First-principles data

SrSi/Si(001) Schottky junction, with Pt segregated at the interface by r2SCAN with HSE06 band edges (remark: this method failed its lab check) => ΦBn 0.50 eV, ΦBp 0.62 eV
AuGa on β-Ga2O3(001) by r2SCAN with HSE06 band edges (remark: this method failed its lab check) => ΦBn 1.10 eV, ΦBp 3.08 eV
Ag(111) on Si3N4(0001) (β-silicon nitride structure) by r2SCAN+rVV10 (remark: this method failed its lab check) => W_sep 0.96 J/m^2, Wad (capped at 2γ_metal) 0.96 J/m^2, contact angle (CA) 103 degrees
Ru2Si on Si(111), with segregated Zr by r²SCAN => specific interfacial energy -0.33 J/m^2
tetragonal InGaP2(112) [zincblende (110)]/tetragonal Ga2AsP(100) [zincblende (110)], fit 3 by r2SCAN+rVV10 => W_sep 1.97 J/m^2, closest atomic contact across the interface 2.34 Å, interface dipole Δ -0.08 eV
TiIr3/ZnO(0001) Schottky junction by r2SCAN with HSE06 band edges (remark: this method failed its lab check) => ΦBn -0.46 eV, ΦBp 2.95 eV
TiRe/ZnO(0001) Schottky junction by r2SCAN with HSE06 band edges (remark: this method failed its lab check) => ΦBn -0.61 eV, ΦBp 3.11 eV
orthorhombic PdF4(110) grown on hexagonal Si3N4(11-20) by r2SCAN+rVV10 with HSE06 band edges => valence band step from Si3N4 to PdF4 0.79 eV, conduction band step from Si3N4 to PdF4 -2.05 eV
hexagonal Ti3Se4(11-20)/trigonal TiS2(0001) by r2SCAN+rVV10 => minimum distance across the interface d_min 2.46 Å, interface dipole Δ -1.43 eV
cubic MgO(100)/orthorhombic Zn2SnO4(010) [spinel (110)] by r2SCAN+rVV10 => W_sep 1.32 J/m^2, minimum distance across the interface d_min 2.05 Å, interface dipole Δ -1.46 eV
tetragonal BaMoO4(001)/orthorhombic Bi2GeO5(100) by r2SCAN+rVV10 => W_sep 0.93 J/m^2, minimum distance across the interface d_min 2.46 Å, interface dipole Δ -0.75 eV
monoclinic Pd5B2(100)/cubic CoSi(110) by r2SCAN+rVV10 => W_sep 3.31 J/m^2, minimum distance across the interface d_min 2.31 Å, work function of Pd5B2 minus that of CoSi -0.74 eV